Calculated properties

Within r2SCAN+U, In₂MoO₅ [C2/c, no. 15] is found to have an atomic volume of 12.7 Å3/atom.
Within r2SCAN, Sr4Mg3 [I4/mmm] is found to have an atomic volume of 40.1 Å3/atom.
Within r2SCAN, Ca₂TaTe₄ [P1̄, no. 2] is found to have an atomic volume of 31.3 Å3/atom.
Within PBEsol, C14 NbMn₂ is found to have an atomic volume of 12.7 Å3/atom.